Compound & Space group & System & Method & Remark & Result \\
\hline
rhombohedral platinum (Pt) & R-3m, No. 166 & - & DFT-LDA & - & N(E) within ~0.2 eV of E$_{F}$ 1.816 states/eV per atom; mean magnitude of the group velocity on the Fermi surface 3.528 10⁵ m/s \\
orthorhombic InAg$_{2}$ & Cmcm, No. 63 & - & r2SCAN meta-GGA & - & N(E) within ~0.4 eV of E$_{F}$ 0.277 states/eV per atom \\
monoclinic Ti$_{3}$ZrSi$_{2}$Ge$_{2}$ & Pm, No. 6 & - & HSE06 hybrid DFT & - & computed energy gap 0.00 eV \\
rhombohedral GaInS$_{2}$ & R3m, No. 160 & -0.5% uniaxial strain parallel to [0001] & PET-OMat-S+D3(BJ) (machine-learned potential) & without LO-TO splitting & highest optical phonon frequency at Γ 330 cm^-1 \\